Crystal, Symmetry, Method, Conduction-band effective mass [m_e]
orthorhombic strontium lanthanum gold oxide SrLaAuO3, Cmcm, r²SCAN, 0.97